LAK predicts that O4SiTh (space group I41/amd, no. 141) (remark: doubtful) has a hole mass (harmonic mean over directions) of 1.331 m_e.
DFT-LDA predicts that InGaSe2 (space group P-3m1) has a calculated band gap of 0.30 eV.
DFT (PBE) predicts that TaC (space group P63mc) has a density of states within about 0.4 eV of the Fermi level of 0.405 states/eV per atom.
DFT-LDA predicts that a sheet of In3GaTe2Se2 (space group Cm) (1 layer) has a cleavage energy of 0.20 J/m².
DFT (PBEsol) predicts that O3SrTi (space group P4mm, no. 99) has a lattice constant a of 3.894 Å, a lattice constant c of 3.903 Å, a density of 5.147 g/cm³, a mean distance to the nearest neighbour of 2.082 Å and a mean distance from Sr to its 12 nearest neighbours of 2.756 Å. Experiment gives O3SrTi (phase not stated) a density of 5110 kg/m³ (single crystal, cubic m3m).
optB88-vdW predicts that a (0001)-oriented surface of C40 Ge2Ta (11.3 Å film) has a density of states within about 0.2 eV of the Fermi level of 0.714 states/eV per atom.
BLYP predicts that the (100) surface of TiSiO4 (space group Cmmm) (15.7 Å film) has an ionization potential of 7.22 eV.
PBE+D3(BJ) predicts that SSeV (space group P3m1, no. 156) has a density of states within about 0.4 eV of the Fermi level of 0.504 states/eV per atom, a spin polarisation near the Fermi level of -14.80 % and a largest spin moment on one atom of 0.775 μB.